First-principles data

Ge5HfN8 [R-3m] by PBEsol → bulk elastic modulus 214 GPa
magnesium thiogallate [P-42m] by PET-OMat-S (machine-learned potential) → bulk elastic modulus 45 GPa
Ga2Al3CoNb3 [P-62m] by PBEsol → bulk elastic modulus 157 GPa
AlPdHf4 [I422] by r²SCAN → bulk elastic modulus 128 GPa
Fe5S4 [I4/m] by PBEsol → bulk elastic modulus 156 GPa
NbPt3 [P4/mmm] by PET-OMAD-S (machine-learned potential) → bulk elastic modulus 255 GPa
TiTa5C3 [R3] by PBEsol → bulk elastic modulus 249 GPa
GaCuLaSr [F-43m] by PET-MAD-S 1.6 (machine-learned potential) → bulk elastic modulus 43 GPa
AlNiMoW [F-43m] by HSE06 → bulk elastic modulus 226 GPa
Ni2LaMgSb2 [P-3m1] by PBEsol → bulk elastic modulus 96 GPa
ZnCoPb2O2Se2 [P3m1] by HISS (remark: not the ground state) → bulk elastic modulus 68 GPa
Au4Ru2Sc3Zr3 [I4/mmm] by PBEsol → bulk elastic modulus 147 GPa